Within LDA, trigonal S (P3_121, trigonal) (remark: doubtful) is found to have a cell parameter a of 4.035 Å.
trigonal GeSi5C6 (P3m1, trigonal) (on the lattice of SnSi5C6) was studied in HSE06@PBE, where its calculated VBM–CBM gap equals 2.58 eV.
Within PBEsol, orthorhombic TiIr3O8 (Cmmm, orthorhombic) (+1% uniaxial strain along [001]) is found to have a longest Ti bond length in the first coordination shell of 1.964 Å and an average strain perpendicular to the loading direction of -0.390 %.
Within PBE, MoCo2 (Fd-3m) is found to have an enthalpy of formation of 0.03 eV atom⁻¹.
Within PBE, trigonal TiSiC2 (P3m1, trigonal) (at 3 GPa) is found to have a static dielectric constant ε0 of 19.4.
B2 NiAl (Pm-3m, cubic) (at 2 GPa) was studied in LDA, where its density of states within about 0.2 eV of the Fermi energy equals 0.390 states/eV per atom and its ⟨vF⟩ equals 7.639 10⁵ m/s.
Within MACE-MPA-0 (machine-learned potential), tetragonal PtNiCuAl (P4mm, tetragonal) is found to have an elastic stiffness c11 of 114.8 GPa, an elastic stiffness c12 of 173.0 GPa, an elastic stiffness c13 of 164.8 GPa, an elastic stiffness c33 of 222.6 GPa and an elastic stiffness c44 of 91.04 GPa.
Si2CO6 (C2) (+2.4% uniaxial strain along [010], other dimensions held) was studied in GW (G0W0 from PBE), where its calculated minimum direct energy gap equals 9.380 eV.